| Compound | Space group | Method | Result |
|---|---|---|---|
| CsBe2MoF8 | R-3 | r2SCAN+U shifted to the HSE06 gap | refractive index at long wavelengths 1.47; electronic permittivity 2.15; refractive index at 589 nm 1.48; birefringence at long wavelengths 0.003; birefringence at 589 nm 0.003; Abbe number 74 |
| F3KTl2 | Immm | r2SCAN shifted to the HSE06 gap | refractive index at long wavelengths 1.87; electronic permittivity 3.51; refractive index at 589 nm 1.94; birefringence at long wavelengths 0.037; birefringence at 589 nm 0.053; Abbe number 18 |
| C9H9NO2 | P-1 | r2SCAN+rVV10 shifted to the HSE06 gap | refractive index at long wavelengths 1.78; electronic permittivity 3.17; refractive index at 589 nm 1.83; birefringence at long wavelengths 0.405; birefringence at 589 nm 0.457; Abbe number 21 |
| GdLuS3 | Cmcm | r2SCAN shifted to the HSE06 gap | refractive index at long wavelengths 2.58; electronic permittivity 6.67; refractive index at 589 nm 2.78; birefringence at long wavelengths 0.089; birefringence at 589 nm 0.121; onset of direct absorption at 1 per μm 2.56 eV |
| Ag3AsMo3O13 | P-1 | r2SCAN shifted to the HSE06 gap | refractive index at long wavelengths 2.26; electronic permittivity 5.10; refractive index at 589 nm 2.39; birefringence at long wavelengths 0.129; birefringence at 589 nm 0.166; Abbe number 11 |
| arsenopyrite (iron arsenic sulfide) | - | r2SCAN shifted to the HSE06 gap | refractive index at long wavelengths 4.16; electronic permittivity 17.3; refractive index at 589 nm 5.12; birefringence at long wavelengths 0.079; birefringence at 589 nm 0.710; onset of direct absorption at 1 per μm 1.65 eV |
| Ba2Cd2P3 | C2/m | r2SCAN+rVV10 shifted to the HSE06 gap | refractive index at long wavelengths 3.13; electronic permittivity 9.81; refractive index at 589 nm 3.66; birefringence at long wavelengths 0.195; birefringence at 589 nm 0.492; onset of direct absorption at 1 per μm 1.37 eV |
| Rh2Sb2VY | Pmn2_1 | r2SCAN shifted to the HSE06 gap | refractive index at long wavelengths 4.23; electronic permittivity 17.9; refractive index at 589 nm 5.42; birefringence at long wavelengths 0.045; birefringence at 589 nm 0.342; onset of direct absorption at 1 per μm 1.51 eV |
| CsGd(SO4)2 | P-3 | r2SCAN shifted to the HSE06 gap | refractive index at long wavelengths 1.52; electronic permittivity 2.31; refractive index at 589 nm 1.53; birefringence at long wavelengths 0.013; birefringence at 589 nm 0.013; Abbe number 88 |
| C6H8N2O4 | P2_1/c | r2SCAN+rVV10 shifted to the HSE06 gap | refractive index at long wavelengths 1.64; electronic permittivity 2.68; refractive index at 589 nm 1.66; birefringence at long wavelengths 0.284; birefringence at 589 nm 0.307; Abbe number 36 |
| B2H2In2O18P4Rb2 | P-1 | r2SCAN shifted to the HSE06 gap | refractive index at long wavelengths 1.60; electronic permittivity 2.55; refractive index at 589 nm 1.61; birefringence at long wavelengths 0.017; birefringence at 589 nm 0.018; Abbe number 79 |
| HRb3Te | Pm-3m | r2SCAN+rVV10 shifted to the HSE06 gap | refractive index at long wavelengths 1.95; electronic permittivity 3.79; refractive index at 589 nm 2.06; Abbe number 11; onset of direct absorption at 1 per μm 3.58 eV; computed onset above band gap 0.02 eV |
| AgAlGeSe4 | I-4 | r2SCAN+rVV10 shifted to the HSE06 gap | refractive index at long wavelengths 2.56; electronic permittivity 6.57; refractive index at 589 nm 2.81; birefringence at long wavelengths 0.050; birefringence at 589 nm 0.029; onset of direct absorption at 1 per μm 2.61 eV |
| AlLiPdZr | F-43m | r2SCAN shifted to the HSE06 gap | refractive index at long wavelengths 4.36; electronic permittivity 19.0; refractive index at 589 nm 4.57; onset of direct absorption at 1 per μm 1.45 eV; computed onset above band gap 0.37 eV; onset of direct absorption at 10 per μm 1.66 eV |
| CaGe4O12Y2 | Cmme | r2SCAN shifted to the HSE06 gap | refractive index at long wavelengths 1.77; electronic permittivity 3.12; refractive index at 589 nm 1.79; birefringence at long wavelengths 0.018; birefringence at 589 nm 0.019; Abbe number 50 |
| AgAlBr3Cl | P1 | r2SCAN+rVV10 shifted to the HSE06 gap | refractive index at long wavelengths 1.80; electronic permittivity 3.22; refractive index at 589 nm 1.83; birefringence at long wavelengths 0.031; birefringence at 589 nm 0.035; Abbe number 35 |